DFT results

Sr2AgCuS2F2 (P-4m2) by r2SCAN shifted to the HSE06 gap -> refractive index at 589 nm (E ⊥ c) 2.33, refractive index for 589 nm light polarised parallel to the c-axis 2.24
monoclinic Cs₂CuF₈ (C2/m, monoclinic) by r2SCAN shifted to the HSE06 gap -> refractive index nearly perpendicular to (100) at a wavelength of 589 nm 1.64, real part of the refractive index for E ∥ b at 589 nm 1.77, refractive index (589 nm, 3° from c) 1.82
monoclinic Li₃CoFeO₅ (C2/m, monoclinic) by r2SCAN+U shifted to the HSE06 gap -> refractive index (589 nm, 33° from c) 2.08, refractive index at 589 nm nearly normal to the ac plane 2.80, RI at 589 nm (vibration direction 16° from a) 2.95
LaAgOS (P4bm) by r2SCAN shifted to the HSE06 gap -> refractive index at 589 nm (E ⊥ c) 2.59, refractive index for 589 nm light polarised parallel to the c-axis 2.61
YH2Br (R-3m) by r2SCAN+rVV10 shifted to the HSE06 gap -> refractive index at 589 nm (E ⊥ c) 2.47, refractive index for 589 nm light polarised parallel to the c-axis 2.23
triclinic C₁₄H₁₈N₂O₃S (P1̄, triclinic) by r2SCAN+rVV10 shifted to the HSE06 gap -> RI at 589 nm (vibration direction 36° from a) 1.54, refractive index at 589 nm nearly normal to the ab plane 1.87, index of refraction at 44° to the b-axis for a wavelength of 589 nm 1.98
C3H7N9O (P21/c) by r2SCAN+rVV10 shifted to the HSE06 gap -> RI at 589 nm (vibration direction 28° from a) 1.51, real part of the refractive index for E ∥ b at 589 nm 1.85, refractive index (589 nm, 27° from c) 2.02
rhombohedral Y₃Ag₄InS₈ (R3̄m, rhombohedral) by r2SCAN+rVV10 shifted to the HSE06 gap -> refractive index at 589 nm (E ⊥ c) 3.01, refractive index for 589 nm light polarised parallel to the c-axis 2.85
Bi2(SO4)3 (P21/c) by r2SCAN shifted to the HSE06 gap -> refractive index (589 nm, 7° from c) 1.78, refractive index nearly perpendicular to (100) at a wavelength of 589 nm 1.80, real part of the refractive index for E ∥ b at 589 nm 1.80
trigonal Sc₃SeBr₇ (P3m1, trigonal) by r2SCAN+rVV10 shifted to the HSE06 gap -> refractive index at 589 nm (E ⊥ c) 2.24, refractive index for 589 nm light polarised parallel to the c-axis 2.13
monoclinic Tl₂PbThSe₄ (P2/m, monoclinic) by r2SCAN+rVV10 shifted to the HSE06 gap -> refractive index (589 nm, 34° from c) 3.40, RI at 589 nm (vibration direction 51° from a) 3.54, real part of the refractive index for E ∥ b at 589 nm 3.69
monoclinic KGa₃Cl₈ (C2/m, monoclinic) by r2SCAN+rVV10 shifted to the HSE06 gap -> RI at 589 nm (vibration direction 28° from a) 1.74, real part of the refractive index for E ∥ b at 589 nm 1.74, refractive index (589 nm, 29° from c) 1.78